{"compound": "La4As3N", "space_group": "Pm-3m, no. 221", "method": "MACE-MPA-0 (machine-learned potential)", "Debye temperature ΘD from the average sound velocity [K]": 300.0}
{"compound": "Rh2CaGeP", "space_group": "I4mm, no. 107", "system": "(100) facet, 6.0-Å-thick slab", "method": "DFT-HSE06", "remark": "doubtful: it includes the strain energy of another functional's geometry", "surface energy per unit area [J/m2]": 1.36}
{"compound": "Fe2PtNi9", "space_group": "Cmmm", "method": "DFT-r2SCAN", "mean atomic volume [Å^3/atom]": 11.2}
{"compound": "triiron aluminide", "space_group": "I4/mmm, no. 139", "system": "(100) facet, 10.0-Å-thick slab", "method": "DFT-HSE06", "remark": "doubtful: the run may have ended in a false, metastable or unconverged electronic or spin state", "E_vac − EF [eV]": 4.66}
{"compound": "FeMn3B3C", "space_group": "Pm, no. 6", "method": "r2SCAN+rVV10", "remark": "doubtful: the cell and its end members may not have kept one structure", "ΔH_mix relative to Mn3FeB4 (Pm) and Mn3FeC4 (Pm) [meV/atom]": 27.88}
{"compound": "AgBa2Si", "space_group": "R3m, no. 160", "system": "(11-20) facet, 6.8-Å-thick slab", "method": "DFT (LDA)", "D(E) averaged from about 0.2 eV below to about 0.2 eV above EF [states/eV per atom]": 0.495}
{"compound": "Ba4Mg2RhCu", "space_group": "P-6m2", "method": "DFT-HSE06", "D(E) averaged from about 0.4 eV below to about 0.4 eV above EF [states/eV per atom]": 0.702}
{"compound": "LaY4Ag", "space_group": "P4/mmm", "system": "(101) surface, 10.4 Å film", "method": "r2SCAN+SOC", "E_vac − EF [eV]": 2.99}